When a (001) film of Co3Se4 (about 11 Å thick) is calculated with DFT (PBEsol), the work function is 5.05 eV.
When a silicon substitutional on aluminum in YAl2 (Fd-3m) (1 in 16) is calculated with revTPSS, the density of states within about 0.4 eV of the Fermi level is 0.471 states/eV per atom.
We ran DFT (r2SCAN) on a neutral missing vanadium atom (site 2 of 2) in VN (P63/mmc) (32-atom cell, N-rich) (remark: doubtful: it includes the strain energy of another functional's geometry) and found that its formation energy is 0.64 eV.
When a face-centered cubic Rh(001) slab (15.2 Å film) is calculated with MEAM (force field), the surface energy is 2.91 J/m².
When a Ba2PCl(11-20) slab (R-3m) (4.6 Å film) is calculated with HSE06@PBE, the calculated smallest direct gap is 1.922 eV.
Measurements on SnSe2 (P-3m1) find an electron affinity of 5.18 eV (n-type). We ran HSE06@PBE on a nanosheet of 1T-SnSe2 (P-3m1) (2 layers) and found that its electron affinity is 5.12 eV.
When a 2H-GaCuO2(10-10) slab (P63/mmc) (10.5 Å film) is calculated with SevenNet-0 (machine-learned potential), the surface energy is 0.59 J/m².
When a neutral Te vacancy (site 1 of 5) in CuSb2AlTe5 (P3m1) (36-atom cell) is calculated with PBE+D3(BJ), the mean outward shift of the defect site's first shell of neighbours is 0.128 Å and the largest shift of a host atom is 0.186 Å.
We ran DFT (r2SCAN) on a B1 CaSe(001) slab (5.9 Å film) and found that its surface energy is 0.43 J/m².
We ran DFT (r2SCAN) on Ga substituting for C in dolomite CaMgC2O6 (R-3) (1 in 8) and found that its net spin moment of the cell is 1 μB and its largest spin moment on one atom is 0.182 μB.
When Ta3Nb (Cmmm) is calculated with DFT (PBE), the lowest optical phonon at the zone centre (negative if imaginary) is 61.80 cm⁻¹.
When a neutral N interstitial in TaAs (P-6m2) (36-atom cell, As-rich) is calculated with rev-vdW-DF2 (remark: doubtful: it includes the strain energy of another functional's geometry), the formation energy is 0.22 eV.